DFT results

PBEsol run on orthorhombic Mg2AgBiO4 (Pmc21, orthorhombic) finished: lattice constant a = 3.085 Å, lattice constant b = 11.36 Å, lattice constant c = 6.107 Å, density = 6.663 g/cm³, mean distance to the nearest neighbour = 2.050 Å
PBEsol run on monoclinic MgZn2O3 (C2/m, monoclinic), (001) biaxial strain, ε = -0.75% finished: energy relative to the unstrained cell = 1.297 meV/atom, mean in-plane stress, positive in tension = -2.643 GPa
mBJ run on orthorhombic BAl3Sb4 (Amm2, orthorhombic) finished: theoretical band gap = 0.24 eV
PET-OMat-S (machine-learned potential) run on Cd3PbSe4 (Amm2) finished: energy of formation = -0.53 eV/atom
Stillinger-Weber (force field) run on Zn5S3SeTe (C222) finished: shear modulus (Hill average) = 28.34 GPa, Young's modulus (Hill average) = 76.10 GPa, highest zone-centre vibration of the computed cell = 451.8 cm⁻¹, energy relative to the Imm2 order = 0.898 meV/atom
PBE+U run on rhombohedral Mn8AgO13 (R-3, rhombohedral) finished: net moment = 1.41 μB/atom
AM05 run on tetragonal IrCu2 (I4/mmm, tetragonal), (110) biaxial strain, ε = -0.5% finished: density of states within about 0.2 eV of the Fermi level = 0.890 states/eV per atom, mean Fermi velocity = 3.768 10⁵ m/s, energy relative to the unstrained cell = 0.508 meV/atom, mean in-plane stress, positive in tension = -1.309 GPa
PBEsol run on lead(II) oxide, nanosheet, uniaxial ε = +2% along the shortest lattice translation finished: electron affinity = 2.25 eV
PBE run on hexagonal ordered W0.5Mo0.5Co3 (P-6m2, hexagonal), uniaxial [0001] strain of +2% finished: volume = 11.6 Å³/atom
SevenNet-l3i5 (machine-learned potential) run on Sr2PbNbO6 (Fm-3m) finished: volume = 15.8 Å³/atom
AM05 run on calcite-type ScBO3 (R-3c) finished: mean electron mass = 1.43 m_e
LDA run on rhombohedral KNbS3 (R3m, rhombohedral) finished: energy of formation = -1.11 eV/atom
MACE-MPA-0 (machine-learned potential) run on monoclinic NaLiVO2 (Cm, monoclinic), uniaxial [010] strain of +0.75% finished: volume = 13.8 Å³/atom
revPBE run on trigonal Pt2Ga3 (P-3m1, trigonal) finished: density of states within about 0.2 eV of the Fermi level = 0.233 states/eV per atom
LDA run on indium(III) telluride, nanosheet, in-plane strain: +0.75%, biaxial finished: work function = 5.55 eV
LDA run on rock-salt chromium nitride (Fm-3m, cubic) (remark: not the ground state; doubtful) finished: longitudinal speed of sound in a polycrystal = 8.416 km/s, transverse speed of sound in a polycrystal = 4.140 km/s, elastic Debye temperature = 690.9 K